Task: estimate the r2SCAN-D4//ωB97X-D3(BJ) result for the ionizing collision of an electron with a free SbClBr2 molecule producing SbClBr + Br⁺ + 2e (remark: not checked against measurements).
Answer: thermochemical threshold energy at 0 K 14.63 eV

Task: estimate the HSE06 ΔSCF on r2SCAN geometries result for a tin–fluorine defect pair (Sn_Hf–F_O) in monoclinic HfO2 in P2_1/c (charge -1, on the O site with 3 Hf at 2.04 to 2.14 Å, atom: Hf with 6 O at 2.04 to 2.22 Å and 1 F at 2.19 Å, 2.2 Å from the defect) (remark: such values missed their lab check, which had only other elements; the frozen core may make Hf's shifts 10 to 20% too large).
Answer: core-level Hf 4f binding-energy shift (relative to the perfect crystal) -0.05 eV

Q: What does scalar-relativistic r2SCAN give for an isolated pair of neutral Te and I atoms (lowest electronic state found, head-on collision, by centre-of-mass energy) (remark: not checked against measurements)?
A: The distance of closest approach (at 1 eV) is 2.138 Å, the distance of closest approach (at 3 eV) is 2.046 Å, the distance of closest approach (at 10 eV) is 1.859 Å, the distance of closest approach (at 30 eV) is 1.614 Å, the distance of closest approach (at 100 eV) is 1.296 Å and the distance of closest approach (at 300 eV) is 1.019 Å.

Task: estimate the rev-vdW-DF2 result for O2 on unpassivated NiAl(110) (coverage 1.08 per nm², reacted: split into 2 × O (on Al and Ni), 1 O-O bond opened) (remark: the same calculation in r2SCAN+rVV10 missed its lab check).
Answer: reactive adsorption energy from the gas (negative if exothermic) -6.51 eV

Q: What does PBE0-D3(BJ)//ωB97X-D3(BJ) give for the gas-phase ion-pair formation e⁻ + WOCl4(PMe3) → WOCl4⁻ + PMe3⁺ + e⁻ (remark: not checked against measurements)?
A: The thermochemical threshold energy at 0 K is 5.15 eV.

Q: What does DFT-r2SCAN give for a substrate-free layer, 4.91 nm thick, parallel to the (111) plane of cubic cobalt silicide CoSi2 in Fm-3m (48-atomic-layer slab, Si-terminated on both sides, unrelaxed spacing of 0.77 Å to the subsurface Co layer, T = 300 K, transport along [10-1], projected onto atomic spheres)?
A: The share of the ballistic conductance carried by surface states (over 75% of their weight within 5 Å of the surface) is 4 %.

Q: What does DFT-r2SCAN give for oxygen-vacancy–hydrogen complex near the interface of an amorphous HfO2 film on amorphous InGa3Zn2O8 (2.0 Å from interface 1 on the amorphous HfO2 side) (remark: one site in one model; the passivant doesn't stay bonded at the defect; this method missed its lab check)?
A: The O-H bond length (charge state +3) is 0.989 Å, the harmonic O-H stretch wavenumber (charge state +3) is 3265 cm-1, the anharmonic O-H stretch wavenumber (charge state +3) is 2941 cm-1, the harmonic O-D stretch wavenumber (charge state +3) is 2377 cm-1 and the anharmonic O-D stretch wavenumber (charge state +3) is 2208 cm-1.

Q: What does r2SCAN-D4//ωB97X-D3(BJ) give for the gas-phase dissociative electron attachment e⁻ + MgCl(OMe) → Mg(OMe) + Cl⁻ (remark: not checked against measurements)?
A: The thermochemical threshold energy at 0 K is 1.15 eV.